Simulation summary

Compound	Case	Theory	Remark	Energy referenced to the polar Pca21 film [meV per formula unit]
strontium-doped HfO₂ in the polar Pca2_1 phase, Sr on 6.25% of cation sites with compensating V_O on 3.12% of O sites	coherent with the (111) plane of the polar phase at +2% biaxial strain, in its own most stable orientation, one SQS supercell (Hf₃₀Sr₂O₆₂)	r²SCAN	not checked against measurements; the polar phase is strongly distorted; the best-oriented polar phase is strongly distorted	0.0